Calculated properties

Calculations on Bi2Sn3Te6 (R-3m) with r2SCAN+rVV10 shifted to the HSE06 gap yield a static index of refraction (electronic only) of 6.03, a high-frequency dielectric constant ε∞ of 36.4, a RI at 589 nm of 4.22, an optical birefringence (λ → ∞) of 0.291, an optical anisotropy Δn (589 nm) of 0.053 and a direct optical absorption onset E_onset at 1 μm⁻¹ of 0.64 eV.